* Ge₄SSeSn₄Te₆ (Pm), (001) plane strained biaxially by +2%, remaining dimensions unchanged: DFT (PBEsol) energy difference ΔE with respect to the unstrained lattice 6.845 meV per atom, avg. in-plane stress (+ = tension) 2.037 GPa
* Cu₄Pb₄SSe₄Te (P1̄), (100) in-plane biaxial strain of -2.4%: vdW-DF3-opt2 energy difference ΔE with respect to the unstrained lattice 4.149 meV per atom, avg. in-plane stress (+ = tension) -1.121 GPa
* Cl₂GeLa₂ (R3̄m), (0001) in-plane biaxial strain of +0.8%: r²SCAN+D3(BJ) energy difference ΔE with respect to the unstrained lattice 0.994 meV per atom, avg. in-plane stress (+ = tension) 0.716 GPa
* Ir8Ge (I4/mmm), +1% biaxial strain in the (110) plane: GFN1-xTB (tight binding) energy difference ΔE with respect to the unstrained lattice 1.667 meV per atom, avg. in-plane stress (+ = tension) 1.795 GPa
* AlB2-type TaB2 (P6/mmm), +3.6% shear strain between [0001] and [11-20]: PET-OMat-S (machine-learned potential) energy difference ΔE with respect to the unstrained lattice 8.448 meV per atom, shear stress τ 8.056 GPa
* CdHg3Te4 (Pmn21), -1.5% biaxial strain in the (001) plane: r2SCAN meta-GGA energy difference ΔE with respect to the unstrained lattice 3.877 meV per atom, avg. in-plane stress (+ = tension) -1.135 GPa
* Al₅Ga₂Sb₇ (R3m), (0001) in-plane biaxial strain of +1%: SevenNet-l3i5 (machine-learned potential) energy difference ΔE with respect to the unstrained lattice 1.365 meV per atom, avg. in-plane stress (+ = tension) 0.721 GPa
* Hg3Zn3S4Se2 (P3m1), -0.75% uniaxial strain along [11-20]: r2SCAN meta-GGA energy difference ΔE with respect to the unstrained lattice 0.250 meV per atom, σ_uniaxial (tensile > 0) -0.417 GPa
* Y6WO12 (R-3), +2% uniaxial strain along [0001]: r2SCAN meta-GGA energy difference ΔE with respect to the unstrained lattice 3.397 meV per atom, σ_uniaxial (tensile > 0) 4.114 GPa
* Eu4Sb2O (I4/mmm), +2.4% biaxial strain in the (001) plane, other dimensions held: SevenNet-l3i5 (machine-learned potential) energy difference ΔE with respect to the unstrained lattice 10.84 meV per atom, avg. in-plane stress (+ = tension) 2.358 GPa
* GeO2 (C2/m), +1% uniaxial strain along [001]: r2SCAN meta-GGA energy difference ΔE with respect to the unstrained lattice 0.148 meV per atom, σ_uniaxial (tensile > 0) 0.231 GPa
* MoCr2Ge (Ama2), -3% biaxial strain in the (010) plane: MACE-MPA-0 (machine-learned potential) energy difference ΔE with respect to the unstrained lattice 29.20 meV per atom, avg. in-plane stress (+ = tension) -12.44 GPa
* Al₃In₂N₇Sc₂ (Cm), under uniaxial strain of -1.6% in the [010] direction: CHGNet 0.3.0+D3(BJ) (machine-learned potential) energy difference ΔE with respect to the unstrained lattice 1.032 meV per atom, σ_uniaxial (tensile > 0) -2.464 GPa
* auric chloride (P2₁/c), (001) plane strained biaxially by +3%, remaining dimensions unchanged: r²SCAN+D3(BJ) energy difference ΔE with respect to the unstrained lattice 2.414 meV per atom, avg. in-plane stress (+ = tension) 0.645 GPa
* ZnCN2 (R-3m), -2% uniaxial strain along [1-100]: rev-vdW-DF2 energy difference ΔE with respect to the unstrained lattice 1.627 meV per atom, σ_uniaxial (tensile > 0) -2.358 GPa
* indium monoantimonide (Pmna), uniaxially strained by +3% along [001], zero transverse strain: PET-MAD-S 1.6 (machine-learned potential) energy difference ΔE with respect to the unstrained lattice 5.708 meV per atom, σ_uniaxial (tensile > 0) 2.101 GPa
* LaN₂OTa (Fmmm), (100) plane strained biaxially by +1.5%, remaining dimensions unchanged: PET-OMAD-S (machine-learned potential) energy difference ΔE with respect to the unstrained lattice 8.963 meV per atom, avg. in-plane stress (+ = tension) 7.043 GPa
* Al₂MnPt₄V (P4mm), [100], [001] shear strain component = +1.5%: PET-OMat-S (machine-learned potential) energy difference ΔE with respect to the unstrained lattice 0.825 meV per atom, shear stress τ 1.178 GPa
* MnTiVO4 (Cm), +1.6% biaxial strain in the (010) plane, other dimensions held: MACE-MPA-0 (machine-learned potential) energy difference ΔE with respect to the unstrained lattice 5.635 meV per atom, avg. in-plane stress (+ = tension) 4.838 GPa
* KO₃Ru (R3̄), (0001) in-plane biaxial strain of +1.5%: DFT (PBEsol) energy difference ΔE with respect to the unstrained lattice 5.150 meV per atom, avg. in-plane stress (+ = tension) 4.290 GPa
* Cd3HgSe4 (Pm), -3.6% biaxial strain in the (100) plane: r2SCAN meta-GGA energy difference ΔE with respect to the unstrained lattice 20.72 meV per atom, avg. in-plane stress (+ = tension) -3.088 GPa
* B₃Cr₅ (I4/mcm), (001) in-plane biaxial strain of +1.5%: PET-MAD-S 1.6 (machine-learned potential) energy difference ΔE with respect to the unstrained lattice 6.336 meV per atom, avg. in-plane stress (+ = tension) 7.372 GPa
* CuLa₂N₃ (Immm), (100) in-plane biaxial strain of -1.2%: MACE-MPA-0 (machine-learned potential) energy difference ΔE with respect to the unstrained lattice 3.905 meV per atom, avg. in-plane stress (+ = tension) -3.487 GPa
* BaLaMn₂S₅ (P4/mmm), (001) in-plane biaxial strain of +0.75%: DFT (PBEsol) (remark: doubtful) energy difference ΔE with respect to the unstrained lattice 1.107 meV per atom
* MoPt5Cu4 (P4/mmm), +1% biaxial strain in the (001) plane: SevenNet-0 (machine-learned potential) energy difference ΔE with respect to the unstrained lattice 2.092 meV per atom, avg. in-plane stress (+ = tension) 2.275 GPa
* As5P, sheet, +3% biaxial strain in its plane: DFT-LDA energy difference ΔE with respect to the unstrained lattice 18.05 meV per atom, average in-plane stress (tensile positive) 2.287 N/m
* CdTe₂Zn (R3m), (0001) in-plane biaxial strain of -3%: bond-order (force field) energy difference ΔE with respect to the unstrained lattice 12.01 meV per atom, avg. in-plane stress (+ = tension) -2.246 GPa
* B2 RuTi (Pm3̄m), under uniaxial strain of -1% in the [111] direction: SevenNet-l3i5 (machine-learned potential) energy difference ΔE with respect to the unstrained lattice 0.750 meV per atom, σ_uniaxial (tensile > 0) -1.639 GPa
* Gd3NbO7 (C2221), +1.5% shear strain between [010] and [100]: SevenNet-0+D3(BJ) (machine-learned potential) energy difference ΔE with respect to the unstrained lattice 0.574 meV per atom, shear stress τ 0.891 GPa
* MnFe7 (I4/mmm), +1.8% shear strain between [100] and [001]: MEAM (force field) energy difference ΔE with respect to the unstrained lattice 1.378 meV per atom, shear stress τ 2.083 GPa
* SnPbSi4CGe5 (R3), +2.4% biaxial strain in the (0001) plane: PET-MAD-S 1.6 (machine-learned potential) energy difference ΔE with respect to the unstrained lattice 11.23 meV per atom, avg. in-plane stress (+ = tension) 3.365 GPa
* RuCu3Al8 (C222), +1.2% biaxial strain in the (010) plane: r2SCAN meta-GGA (remark: doubtful) energy difference ΔE with respect to the unstrained lattice 1.977 meV per atom